First-principles data

1. Cu in Fm-3m, solute Mn on the (100) surface, unreconstructed, with the step along [011], on the vicinal (9 -1 1) surface with terraces 11.4 Å wide, one Mn per 7.6 Å of step, with Mn in place of a top-layer Cu atom in the terrace's middle: DFT-PBEsol atomic magnetic moment of manganese 4.0 Bohr magnetons
2. NTa₂ in P3̄1m, Mn diffusion by exchange with a vacancy, on the Ta sublattice, in a pair with one Ta vacancy: PBEsol on r²SCAN geometries m_Mn at the TS 1.17 Bohr magnetons
3. Ir in Fm3̄m, Ir-site Mn at the energy barrier top for 1/6[112̄] shear on (111): DFT-r2SCAN μ(Mn) at the nearest site to the fault plane 3.51 Bohr magnetons, μ(Mn) far from the fault 3.41 Bohr magnetons
4. Rh in Fm3̄m, Rh-site Mn at the (111) ISF: DFT-r2SCAN μ(Mn) at the nearest site to the fault plane 3.67 Bohr magnetons, μ(Mn) far from the fault 3.62 Bohr magnetons
5. BN in F4̄3m, B-site Mn at the (111) ISF, charge state -1: DFT-r2SCAN μ(Mn) at the nearest site to the fault plane 3.96 Bohr magnetons, μ(Mn) far from the fault 3.89 Bohr magnetons
6. WN in Pm-3m, Mn on W's site: RPBE on r²SCAN geometries atomic magnetic moment of manganese 1.63 Bohr magnetons